Simulation summary

When gaseous MoBr2(CO) (name: dibromo(carbonyl)molybdenum) is calculated with ωB97X-D3(BJ), the Mo(center)–Br(ligand) distance is 2.443 Å, the R_Mo–C is 2.049 Å, the Br–Mo–Br angle is 147 °, the Br-Mo-C bond angle (min.) is 106 ° and the max. bond angle Br-Mo-C is 107 °. When HF-induced Si–O bond breaking in SiF$_{3}$-OAs(OH)$_{2}$, a model compound for arsenic-doped oxide (AsSG), in water (associative attack at 1 molar etchant, with 3 more water molecules included explicitly) is calculated with r2SCAN-D4/SMD//B3LYP-D4 (remark: this method missed its lab check; the change with temperature is unreliable), the log10 of the pseudo-first-order Eyring rate constant per bond in s⁻¹ at 80 °C and 1 mol/L etchant is 6.2.